Computed values

| compound | theory | remark | result |
|---|---|---|---|
| Pm-3m LaMg(110)/R3m BaTiO$_3$(11-20) Schottky contact | r2SCAN+rVV10 with HSE06 band edges | this method failed a lab check: a barrier's change between two metals on one substrate | electron barrier 0.24 eV; hole barrier 3.43 eV |
| Pm-3m LaAlO$_3$(110)/Fm-3m TiN(100) | r2SCAN+rVV10 | an idealized interface; this method failed its lab check | inverse interface capacitance with relaxed ions -0.8 m²/F; added equivalent oxide thickness with relaxed ions -0.3 Å |
| 1L-GaS supported on Co(10-10) | r2SCAN+rVV10 with HSE06 band edges | this method failed a lab check: a barrier's change between two contacts, against spectra | electron barrier 0.663 eV; hole barrier 2.612 eV |
| a-Hf$_{0.6}$Ti$_{0.4}$O$_2$/4H-SiC interface | dielectric-dependent PBE0 | a learned potential made the glass | theoretical insulator gap 5.333 eV |
| P-4m2 AlInP$_2$(100) [zincblende (110)]/Fm-3m Rb$_2$PbCl$_6$(110) | r2SCAN+rVV10 with HSE06 band edges | - | valence offset (film less substrate) 1.85 eV; conduction offset (film less substrate) 1.76 eV |
| Pm-3m LaCd(110)/F-43m BeTe(110) | r2SCAN+rVV10 | this method failed a lab check: work of separation | work of separation 1.19 J/m² |
| Co(0001)/Ti-terminated orthorhombic perovskite-structured CaTiO$_3$(010) interface | r2SCAN+rVV10 | - | spacing 1.51 Å |
| Pm-3m BaSnO$_3$(100)/F-43m CdSe(110) | r2SCAN+rVV10 with HSE06 band edges | - | valence offset (film less substrate) -1.97 eV; conduction offset (film less substrate) -0.78 eV |
| Nb on H-terminated diamond(001) | r2SCAN with HSE06 band edges | this method failed its lab check | electron barrier 4.29 eV; hole barrier 1.01 eV |
| VRh deposited on AlSb(001) | r2SCAN with HSE06 band edges | this method failed its lab check | electron barrier 1.04 eV; hole barrier 0.53 eV |
| Fm-3m ThN(100)/Fm-3m NiO(100) | r2SCAN+rVV10 | this method failed a lab check: work of separation | work of separation 2.31 J/m² |
| Pnma K$_2$SO$_4$(001)/Pnma GeSe(100) | r2SCAN+rVV10 | - | work of separation 0.27 J/m²; shortest distance across 3.02 Å; interface dipole -0.57 eV |